Simulation summary

## single V adatom on suspended graphene containing a triple vacancy
HSE06+rVV10 on r2SCAN+rVV10 geometries results
remark: the same calculation in r2SCAN+rVV10 missed its lab check
adsorption energy at the most stable site, relative to the isolated atom (positive = bound): 7.03 eV
energy relative to an adatom on the pristine sheet at its deepest site: -6.27 eV

## single Sr adatom on a free-standing pristine 1H-TaS2 monolayer
rev-vdW-DF2 results
remark: the same calculation in r2SCAN+rVV10 missed its lab check
adsorption energy at the most stable site, relative to the isolated atom (positive = bound): 4.74 eV
ETS (through-sheet penetration, free atom = 0): 1.78 eV
formation energy at the most stable site, referenced to bulk Sr: -3.16 eV
transition-state energy of through-layer migration, bulk strontium as reference: 3.36 eV